{"compound": "2-atom antimony cluster on the bare (001) face of β-Mo2N", "system": "best structure from the search, no reaction with the substrate", "method": "GGA-PBEsol", "remark": "the same calculation in r2SCAN+rVV10 missed its lab check", "energy released per atom when isolated adatoms aggregate into the cluster (positive if exothermic) [eV]": -0.86, "E_(N−1) + E_1 − E_N (adsorbed clusters and isolated adatom) [eV]": -1.71, "mean adsorption energy per atom relative to free atoms (positive = exothermic) [eV]": 4.07}
{"compound": "a 6-atom Mn cluster on W(110)", "system": "lowest form found, unreacted with the surface", "method": "r2SCAN+rVV10", "remark": "this method missed its lab check", "energy released per atom when isolated adatoms aggregate into the cluster (positive if exothermic) [eV]": 0.27, "E_(N−1) + E_1 − E_N (adsorbed clusters and isolated adatom) [eV]": 0.51, "mean adsorption energy per atom relative to free atoms (positive = exothermic) [eV]": 3.79, "splitting energy into 4-atom + 2-atom adsorbed clusters [eV]": 0.72, "splitting energy into 3-atom + 3-atom adsorbed clusters [eV]": 0.75}
{"compound": "Bi3/Ta(110)", "system": "best structure from the search, no reaction with the substrate", "method": "RPBE", "remark": "the same calculation in r2SCAN+rVV10 missed its lab check", "energy released per atom when isolated adatoms aggregate into the cluster (positive if exothermic) [eV]": 0.03, "E_(N−1) + E_1 − E_N (adsorbed clusters and isolated adatom) [eV]": 0.05, "mean adsorption energy per atom relative to free atoms (positive = exothermic) [eV]": 3.64}
{"compound": "Ir 4-mer on monolayer hexagonal BN", "system": "best structure from the search, no reaction with the substrate", "method": "r2SCAN+rVV10", "remark": "this method missed its lab check", "energy released per atom when isolated adatoms aggregate into the cluster (positive if exothermic) [eV]": 2.75, "E_(N−1) + E_1 − E_N (adsorbed clusters and isolated adatom) [eV]": 4.12, "formation energy per atom relative to the bulk metal [eV]": 3.76, "mean adsorption energy per atom relative to free atoms (positive = exothermic) [eV]": 3.81, "splitting energy into 2-atom + 2-atom adsorbed clusters [eV]": 4.60}
{"compound": "Au_4/TaC(100) (clean surface)", "system": "best structure from the search, no reaction with the substrate", "method": "r2SCAN+rVV10", "remark": "this method missed its lab check; a larger cell may hold a lower, longer shape", "energy released per atom when isolated adatoms aggregate into the cluster (positive if exothermic) [eV]": 0.30, "E_(N−1) + E_1 − E_N (adsorbed clusters and isolated adatom) [eV]": 0.65, "formation energy per atom relative to the bulk metal [eV]": 0.61, "mean adsorption energy per atom relative to free atoms (positive = exothermic) [eV]": 3.21, "splitting energy into 2-atom + 2-atom adsorbed clusters [eV]": 0.78}
{"compound": "a 6-atom Ir cluster on bare GaN(10-10)", "system": "lowest form found, unreacted with the surface", "method": "r2SCAN+rVV10", "remark": "this method missed its lab check; a larger cell may hold a lower, longer shape; rests on an intact structure that is metastable against reacting with the surface; the flat form isn't level", "energy released per atom when isolated adatoms aggregate into the cluster (positive if exothermic) [eV]": 1.82, "E_(N−1) + E_1 − E_N (adsorbed clusters and isolated adatom) [eV]": 2.89, "formation energy per atom relative to the bulk metal [eV]": 1.98, "mean adsorption energy per atom relative to free atoms (positive = exothermic) [eV]": 5.60, "splitting energy into 4-atom + 2-atom adsorbed clusters [eV]": 2.94, "splitting energy into 3-atom + 3-atom adsorbed clusters [eV]": 2.66}
{"compound": "Mn_6 cluster on monolayer WSe2", "system": "best structure from the search, no reaction with the substrate", "method": "rev-vdW-DF2", "remark": "the same calculation in r2SCAN+rVV10 missed its lab check", "energy released per atom when isolated adatoms aggregate into the cluster (positive if exothermic) [eV]": 1.27, "mean adsorption energy per atom relative to free atoms (positive = exothermic) [eV]": 1.73, "splitting energy into 4-atom + 2-atom adsorbed clusters [eV]": 2.43, "splitting energy into 3-atom + 3-atom adsorbed clusters [eV]": 2.37}
{"compound": "a 5-atom Ni cluster on Ru(0001)", "system": "lowest form found, unreacted with the surface", "method": "RPBE", "remark": "the same calculation in r2SCAN+rVV10 missed its lab check", "energy released per atom when isolated adatoms aggregate into the cluster (positive if exothermic) [eV]": 0.28, "E_(N−1) + E_1 − E_N (adsorbed clusters and isolated adatom) [eV]": 0.53, "formation energy per atom relative to the bulk metal [eV]": 0.25, "mean adsorption energy per atom relative to free atoms (positive = exothermic) [eV]": 3.88, "splitting energy into 3-atom + 2-atom adsorbed clusters [eV]": 0.64}
{"compound": "Ru_4 on clean Ti-terminated TiN(111)", "system": "best structure from the search, no reaction with the substrate", "method": "RPBE", "remark": "the same calculation in r2SCAN+rVV10 missed its lab check; a larger cell may hold a lower, longer shape; the program warned about an electronic state; the slab's magnetism may be an artefact", "energy released per atom when isolated adatoms aggregate into the cluster (positive if exothermic) [eV]": -0.05, "E_(N−1) + E_1 − E_N (adsorbed clusters and isolated adatom) [eV]": -0.11}
{"compound": "Ag cluster with 5 atoms on Ag(111)", "system": "best structure from the search, no reaction with the substrate", "method": "GGA-PBEsol", "remark": "the same calculation in r2SCAN+rVV10 missed its lab check", "energy released per atom when isolated adatoms aggregate into the cluster (positive if exothermic) [eV]": 0.28, "E_(N−1) + E_1 − E_N (adsorbed clusters and isolated adatom) [eV]": 0.47, "formation energy per atom relative to the bulk metal [eV]": 0.47, "mean adsorption energy per atom relative to free atoms (positive = exothermic) [eV]": 2.62, "splitting energy into 3-atom + 2-atom adsorbed clusters [eV]": 0.78}
{"compound": "Ir_5 cluster on monolayer MoS2", "system": "best structure from the search, no reaction with the substrate", "method": "GGA-PBEsol", "remark": "the same calculation in r2SCAN+rVV10 missed its lab check; the program warned about an electronic state", "energy released per atom when isolated adatoms aggregate into the cluster (positive if exothermic) [eV]": 1.47, "E_(N−1) + E_1 − E_N (adsorbed clusters and isolated adatom) [eV]": 2.25, "formation energy per atom relative to the bulk metal [eV]": 2.82, "mean adsorption energy per atom relative to free atoms (positive = exothermic) [eV]": 5.56}
{"compound": "a 4-atom Al cluster on θ-TaN(0001), with a full layer of NH in the places of the next N", "system": "lowest form found, unreacted with the surface", "method": "r2SCAN+rVV10", "remark": "this method missed its lab check; rests on an intact structure that is metastable against reacting with the surface; the program warned about an electronic state; the slab's magnetism may be an artefact; an idealized termination", "energy released per atom when isolated adatoms aggregate into the cluster (positive if exothermic) [eV]": -0.60, "E_(N−1) + E_1 − E_N (adsorbed clusters and isolated adatom) [eV]": -0.55, "formation energy per atom relative to the bulk metal [eV]": 0.33, "mean adsorption energy per atom relative to free atoms (positive = exothermic) [eV]": 3.41, "splitting energy into 2-atom + 2-atom adsorbed clusters [eV]": -0.96}